Simulation summary

| compound | symmetry | case | method | formation energy [eV] |
|---|---|---|---|---|
| Ni₉LiO₁₀ | #2 | neutral O monovacancy, O-rich regime | r²SCAN | 2.7 |